Calculated properties

Q: What does HSE06 on r2SCAN geometries give for a Ga atom (bonded to 4 O at 1.79 to 1.89 Å) in amorphous mixed oxide of indium, gallium and zinc in the atomic proportions 1:4:1 (defect-free, quenched sample 6) (remark: such values missed their lab check; a learned potential made the glass)?
A: The quadrupole coupling C_Q of ⁷¹Ga is -21.3 MHz.

Q: What does r2SCAN give for a Ga atom (bonded to 5 O at 1.88 to 2.10 Å) (the higher in coupling of 2 such) in amorphous In-Ga-Zn oxide (In:Ga:Zn = 2:1:1) (defect-free, quenched sample 8) (remark: such values missed their lab check; a learned potential made the glass)?
A: The quadrupole coupling C_Q of ⁷¹Ga is -16.5 MHz and the field-gradient asymmetry η is 0.75.

Q: What does HSE06 on r2SCAN geometries give for a Ga atom (bonded to 4 O at 1.79 to 1.93 Å) in Ga-Zn-O in the amorphous phase (Ga:Zn at. ratio 1:5) (defect-free, quenched sample 7) (remark: such values missed their lab check; a learned potential made the glass)?
A: The quadrupole coupling C_Q of ⁷¹Ga is -23.8 MHz.

Task: estimate the HSE06 on r2SCAN geometries result for a Ga atom (neighbours O at 1.85, 1.88 and 1.89 Å; H at 1.64 Å; nearest metal Zn at 3.03 Å; 1.64 Å from the defect) at an O vacancy holding one H (charge +1; as H on metal; the missing O was bonded to 1 Ga and 3 Zn; nearest metals Ga at 1.8 Å, Zn at 2.1 Å, Zn at 2.4 Å, Zn at 2.5 Å and In at 3.2 Å) in amorphous mixed oxide of indium, gallium and zinc in the atomic proportions 3:2:1 (remark: such values missed their lab check; a learned potential made the glass).
Answer: quadrupole coupling C_Q of ⁷¹Ga -16.4 MHz and field-gradient asymmetry η 0.38